DFT results

r2SCAN meta-GGA run on triclinic Zn2(HPO3)2·5H2O (#2) finished: nearest neighbours (H–O) = 0.97 Å, nearest neighbours (H–P) = 1.40 Å, nearest neighbours (P–O) = 1.50 Å, nearest neighbours (Zn–O) = 1.95 Å
r2SCAN shifted to the HSE06 gap with spin–orbit coupling run on Na2BiInO4 (P2/m) finished: onset of direct absorption at 1 per μm = 3.04 eV, calculated onset above band gap = 0.48 eV, onset of direct absorption at 10 per μm = 3.48 eV, direct absorption at 589 nm = 0.00 per μm, efficiency of an ideal solar cell 0.5 μm thick by direct absorption = 3.3 %
r2SCAN meta-GGA run on LaScIn6 (P4/mmm) finished: permittivity at 633 nm (ε1) = -17, permittivity at 633 nm (ε2) = 26
r2SCAN meta-GGA run on Sc5HfAl4 (P4/mmm) finished: resistivity times mean free path along worst axis = 59.3 ×10⁻¹⁶ Ω m²
r2SCAN meta-GGA run on orthorhombic BaMg2Ga3 (#63) finished: interband ε2 (0.5 eV) = 26, interband ε2 (0.75 eV) = 32, interband ε2 (1 eV) = 30, interband ε2 (1.25 eV) = 34, interband ε2 (1.5 eV) = 31, interband ε2 (2 eV) = 27
r2SCAN+rVV10 run on tetragonal RbSb4F13 (#87) finished: nearest neighbours (Sb–F) = 1.93 Å, nearest neighbours (F–F) = 2.75 Å, nearest neighbours (Rb–F) = 2.80 Å
r2SCAN+U run on rhombohedral Na3MnIn3O8 (#166) finished: electron mass (in the ab plane) = 1.4 m_e, electron mass (along c) = 2.2 m_e
r2SCAN meta-GGA run on Y4PdIn12 (Im-3m) finished: interband ε2 (0.5 eV) = 107, interband ε2 (0.75 eV) = 71, interband ε2 (1 eV) = 59, interband ε2 (1.25 eV) = 41, interband ε2 (1.5 eV) = 34, interband ε2 (2 eV) = 30
r2SCAN+rVV10 run on monoclinic Ag2Br4Cl (#12) finished: nearest neighbours (Br–Br) = 2.47 Å, nearest neighbours (Br–Cl) = 2.50 Å, nearest neighbours (Ag–Br) = 2.52 Å, nearest neighbours (Ag–Cl) = 2.56 Å
r2SCAN meta-GGA run on tetragonal Y2CoPt3Ga4 (#115) finished: sizes of spin moments (with spin-orbit coupling, Co) = 1.29 μB
r2SCAN meta-GGA run on trigonal Hf8Zn2C3N3 (#164) finished: nearest neighbours (Hf–C) = 2.21 Å, nearest neighbours (Hf–N) = 2.25 Å, nearest neighbours (Hf–Zn) = 2.90 Å
r2SCAN meta-GGA run on monoclinic RbSm(CO3)2 (#15) finished: electron density of states mass = 1.3 m_e, effective density of conduction states at 300 K = 3.7e+19 per cm³, distance to the next conduction band = 0.24 eV, hole mass = 4.7 m_e, hole density of states mass = 6.6 m_e, effective density of valence states at 300 K = 4.3e+20 per cm³
r2SCAN+rVV10 run on triclinic C19H15NO3S (#2) finished: field gradient Vzz (N) = -3.63 ×10²¹ V/m², field gradient's asymmetry (N) = 0.73, quadrupole coupling size (N) = 1.79 MHz, highest NQR line (N) = 1.67 MHz, field gradient Vzz (S) = -28.7 ×10²¹ V/m², field gradient's asymmetry (S) = 0.59
r2SCAN+U run on trigonal CsMnCrF6 (#149) finished: volume = 18.5 Å³/atom
r2SCAN+rVV10 run on KSrVSe4 (P21/m) finished: quadrupole coupling size (Sr) = 26.3 MHz, highest NQR line (Sr) = 4.20 MHz, field gradient Vzz (V) = -1.42 ×10²¹ V/m², field gradient's asymmetry (V) = 0.72, quadrupole coupling size (V) = 1.78 MHz, highest NQR line (V) = 0.360 MHz
HSE06 hybrid DFT run on triclinic C30H38O6 (#2) finished: calculated least direct gap = 2.82 eV, calculated band gap with spin-orbit coupling = 2.65 eV
r2SCAN meta-GGA run on hexagonal FeNi3 (#187) finished: magnetisation = 1.33 T, spin polarisation at Fermi level = -63 %; vs expt.: FeNi3 (fcc): saturation magnetisation 1.265 T (300 K)
r2SCAN meta-GGA run on tetragonal praseodymium tetraboride (#127) finished: absorption of a small sphere in water (400 to 700 nm) = 19 μm²/μm³, absorption of a small sphere in water (700 to 1350 nm) = 9.0 μm²/μm³
r2SCAN meta-GGA run on cubic Fe2AlGe (#225) finished: largest spin moment within a sphere = 1.16 μB
r2SCAN meta-GGA run on tetragonal YPdAu (#107) finished: interband ε2 (0.5 eV) = 14, interband ε2 (0.75 eV) = 21, interband ε2 (1 eV) = 29, interband ε2 (1.25 eV) = 26, interband ε2 (1.5 eV) = 23, interband ε2 (2 eV) = 7.8
r2SCAN meta-GGA run on tetragonal ordered Hf0.75Ti0.25Zn (#123) finished: plasma frequency = 2.10 eV, rms Fermi velocity = 3.51 ×10⁵ m/s, resistivity times mean free path = 41.7 ×10⁻¹⁶ Ω m², lowest plasma frequency = 1.92 eV, highest plasma frequency = 2.19 eV, resistivity times mean free path along best axis = 39.7 ×10⁻¹⁶ Ω m²
r2SCAN+rVV10 run on trigonal K2AgRhBr6 (#164) finished: electrons per atom (filled shells, Br 4p) = 5.5, band centre from the valence band top (filled shells, Br 4p) = -2.55 eV
r2SCAN meta-GGA run on orthorhombic NbNiGe (#62) finished: electrons per atom (filled shells, Nb 4d) = 4.3, band centre from the Fermi level (filled shells, Nb 4d) = -2.59 eV, electrons per atom (filled shells, Ni 3d) = 8.9, band centre from the Fermi level (filled shells, Ni 3d) = -2.32 eV, electrons per atom (filled shells, Ge 4s) = 1.3, band centre from the Fermi level (filled shells, Ge 4s) = -9.90 eV
r2SCAN meta-GGA run on orthorhombic Sc2HfCu4Ge4 (#71) finished: mean Bader basin volume (Sc) = 11.1 Å³, mean Bader basin volume (Hf) = 15.3 Å³, mean Bader basin volume (Cu) = 13.6 Å³, mean Bader basin volume (Ge) = 19.9 Å³